Calculated properties

DFT (r2SCAN) gives the Zn2La (011) surface (No. 74) (terminated by La over Zn) an isotropic surface stress f (tensile positive) of 1.1 N/m. DFT (r2SCAN) gives a random alloy of Cu2.25Ag0.75PSe4 (Pmn21) a mixing enthalpy ΔH_mix of 13.4 meV per atom, a regular-solution interaction parameter of 0.191 eV per shared site, a ρ of 5.53 g/cm³ and a relative volume deviation from Vegard's law of 0.4 %. DFT (r2SCAN) gives the monoclinic fergusonite lutetium niobate (110) surface (terminated by LuO over O) a surface energy per unit area of 1.26 J m-2. r²SCAN+rVV10 with HSE06 band edges predicts that a native Mo interstitial (Mo(i)) in molybdenite (molybdenum disulfide) (No. 194) (in the growth that favours it most) (remark: further charges may be stable) has a defect formation energy ΔH_D,q (q = -3, E_F = E_V) of 8.33 eV. hybrid DFT (HSE06) gives a La atom occupying a Zr lattice site neighboring a F interstitial defect (La(Zr)–F(i)) in m-zirconia (remark: the host may rearrange around La_Zr–F_i(0); the host may rearrange around F_i(0); F_i can rearrange into a lower defect) a binding energy of the complex for La(Zr)⁰ + F(i)⁰ ⇌ (La(Zr)–F(i))⁰ (positive means attraction) of 2.43 eV. DFT (r2SCAN) predicts that the antiperovskite AlSc3C (110) surface (terminated by half a plane of Sc over ScAlC) has a work function of 2.45 eV. r²SCAN+rVV10 with HSE06 band edges predicts that Cl on O's site in VO(PO4) (P4/n) (site 2c at 0.25 0.25 0.75) (remark: further charges may be stable) has a zero-phonon line (ZPL) for hole capture at q = 0 of 1.56 eV, a d_FC (hole capture, initial charge state 0) of 0.50 eV, an avg. phonon energy (h⁺ capture at q = 0) of 96 meV, a lower bound on the Huang–Rhys factor S for hole capture in charge state 0 of 5.2, a classical barrier for nonradiative hole capture in charge state 0 of 0.56 eV and a peak emission energy E_em for hole capture at charge 0 (if radiative) of 1.06 eV. DFT (r2SCAN) predicts that the Mn2CaP2 (101) surface (No. 139) (terminated by P over Mn) has an occupied surface-state energy referenced to the valence band top of 0.22 eV and an isotropic surface stress f (tensile positive) of 0.3 N/m. DFT (r2SCAN) predicts that the (100) surface of YCoC2 (Amm2) (ending in half a plane of Y over CoC2) has a surface energy per unit area of 1.98 J m-2. r²SCAN+rVV10 predicts that the SrAs2O4 (100) surface (No. 5) (terminated by 2 As over 2 O) has a surface energy per unit area of 0.11 J m-2. DFT (r2SCAN) predicts that C/N site exchange in Al6C3N2 (No. 166) (charge: 0) has a formation energy of a close antisite pair of -0.98 eV. DFT (r2SCAN) gives a dilute Co solute in Hf3Zn3N (Fd-3m) (remark: it replaces Zn; with a chemical potential of -0.34 eV for the replaced atom) an enthalpy of dissolution of the solute from its elemental form of -0.20 eV. DFT (r2SCAN) predicts that the (10-10) surface of CaP (P-62m) (ending in Ca over 2 P, Ca and Ca2P2, from the bulk band edges) has a VBM depth below vacuum of 3.16 eV. hybrid DFT (HSE06) gives the Zn3Se2S (101) surface (No. 9) (terminated by Zn3Se2S over Zn3Se2S, from the bulk band edges) a VBM depth below vacuum of 6.41 eV. DFT (r2SCAN) predicts that a (001)-oriented surface of strontium pyroantimonate (Sr2Sb2O7) (No. 74) (terminated by half a plane of O over half a plane of Sr2Sb2, half a plane of O and O) has a surface energy per unit area of 1.56 J m-2. hybrid DFT (HSE06) gives a random alloy of InP0.889As0.111 (F-43m) a calculated band-gap energy (incl. SOC) of 1.26 eV and a calculated bandgap bowing coefficient b of 0.11 eV.